We ran PBEsol on SrBaSeSO$_{8}$ (P3m1, trigonal) (under biaxial strain of +1% in the (10$\bar{1}$0) plane, other dimensions fixed) (remark: without LO-TO splitting) and found that its highest optical phonon frequency at Γ is 1136 cm⁻¹. We ran PET-MAD-S 1.6 (machine-learned potential) on Sn$_{2}$TaZrS$_{8}$ (C2/m, monoclinic) and found that its bulk modulus is 40 GPa. When PtRuSc$_{2}$ (P4/mmm, tetragonal) (under biaxial strain of +2% in the (100) plane) is calculated with HSE06 (remark: doubtful), the average DOS within approximately ±0.2 eV of the Fermi level is 0.180 states/eV per atom and the Fermi velocity averaged over the Fermi surface is 6.801 10⁵ m/s. When Ga$_{2}$In$_{3}$AsSb$_{4}$ (R3m, rhombohedral) (uniaxially strained by -0.75% along [0001]) is calculated with HSE06, the calculated bandgap is 0.16 eV. When In$_{2}$YBa (P4/mmm, tetragonal) is calculated with PBEsol (remark: without LO-TO splitting), the highest optical phonon frequency at Γ is 127 cm⁻¹. When Sc2CrAuC (P4/mmm) (at 4 GPa) is calculated with HSE06 (remark: without LO-TO splitting), the highest optical phonon frequency at Γ is 750 cm⁻¹. We ran HSE06 on ZrTiGe2O8 (Immm) and found that its lattice constant a is 5.941 Å, its b-axis lattice constant is 6.428 Å, its length of lattice vector c is 6.558 Å, its calculated density is 5.469 g/cm³, its mean nearest-neighbour distance is 1.921 Å and its shortest O–X distance (X in the first shell) is 1.903 Å. When Cr$_{4}$MnCaSe$_{8}$ (F$\bar{4}$3m, cubic) is calculated with MACE-MPA-0 (machine-learned potential) (remark: without LO-TO splitting), the highest optical phonon frequency at Γ is 293 cm⁻¹. When In$_{2}$PBi (R3m, rhombohedral) is calculated with r2SCAN, the enthalpy of formation is -0.13 eV atom⁻¹. When B$_{4}$P$_{2}$AsSb (P3m1, trigonal) is calculated with PET-OMat-S (machine-learned potential), the softest optical mode frequency at q = 0 (negative if unstable) is 89.44 cm⁻¹. We ran PBEsol on SnAgHf (P6$_{3}$mc, hexagonal) and found that its (ρλ)_c is 13.04 10⁻¹⁶ Ω m², its ν$_{VRH}$ is 0.317, its longitudinal wave speed c$_{L}$ in a polycrystal is 3.962 km/s, its polycrystalline shear wave velocity is 2.052 km/s and its Debye temperature (elastic) is 253.0 K. When defect stannite cadmium indium telluride is calculated with r2SCAN, the calculated density is 5.593 g/cm³, the mean nearest-neighbour distance is 2.826 Å, the lattice constant a is 6.283 Å, the length of lattice vector c is 12.82 Å and the avg. NN distance at the Te site (3 neighbors) is 2.831 Å. Measurements on CdIn2Te4 (defect chalcopyrite, I-4) find a density of 5.9 g/cm³. When B3 zinc(II) oxide (uniaxially strained by -1.2% along [001]) is calculated with PBEsol, the calculated lowest direct band-gap energy E$_{dir}$ is 0.550 eV. Experiment gives unstrained ZnO (zinc blende, F-43m) a band gap of 3.27 eV. We ran PET-OMAD-S (machine-learned potential) on Mg3SnS4 (P4/mmm) and found that its volume is 19.2 Å3/atom. We ran PET-OMat-S (machine-learned potential) on In2NP (P3m1) (remark: without LO-TO splitting) and found that its highest optical phonon frequency at Γ is 503 cm⁻¹. When Cu$_{2}$ZnY$_{3}$ (P4/mmm, tetragonal) is calculated with PBEsol, the resistivity ρ at 300 K is 33.1 μΩ-cm.